compound & space group & case & functional & electronic DOS in a window of about ±0.2 eV centered on the Fermi energy [states/eV per atom] \\
\hline
Zn$_2$NI & P6$_3$/mmc & at 0.5 GPa & DFT-LDA & 0.159 \\